- BiSbSe2Te (space group R3m), sheet, 3 layers: r2SCAN+rVV10 E_vac − E_CBM 4.72 eV
- TiGe2O6 (space group C2): rigid-ion Morse (force field) Hill shear modulus 19.31 GPa, Young's modulus (Voigt–Reuss–Hill average) 26.53 GPa, highest zone-center phonon frequency of the computed cell 1035 cm⁻¹, ΔH_mix relative to GeO2 (P3121) and TiO2 (P3121) 1.123 meV atom⁻¹, Voigt-Reuss-Hill Poisson ratio ν_VRH -0.313, polycrystalline longitudinal sound velocity 3.209 km s⁻¹
- BaSr3In2Ta2O12 (space group I4mm): MACE-MPA-0 (machine-learned potential) highest zone-center phonon frequency of the computed cell 805.9 cm⁻¹
- ZrSn3Se8, nanosheet: r2SCAN E_vac − E_CBM 5.84 eV
- TiMoTe4 (space group P-6m2), with +1.5% equibiaxial strain applied parallel to (0001): vdW-DF-cx density of states N(E) averaged over approximately EF ± 0.4 eV 0.392 states/eV per atom
- Ti3Ge2Si4 (space group C222): PBE density of states N(E) averaged over approximately EF ± 0.4 eV 0.441 states/eV per atom
- AlN (space group F-43m): LDA heat of formation -1.68 eV atom⁻¹ [experiment: AlN (P63mc): formation enthalpy = -1.66 eV/atom (298 K)]
- Ge2TiSiN4O2 (space group P1): SevenNet-0 (machine-learned potential) bulk modulus B0 89 GPa
- In (space group P63/mmc), (0001) surface, 13.8 Å film: PBEsol density of states N(E) averaged over approximately EF ± 0.2 eV 0.585 states/eV per atom
- 2H delafossite CuGaO2 (10-10), slab thickness = 7.6 Å: LDA surface energy 0.98 J m⁻²
- TaNb2C3 (010) (space group Immm), slab thickness = 4.4 Å: WC calculated Eg 0.00 eV
- HfW (100) (space group Cmmm), slab thickness = 8.3 Å: PBEsol (remark: doubtful: it includes the strain energy of another functional's geometry) surface energy 2.42 J m⁻²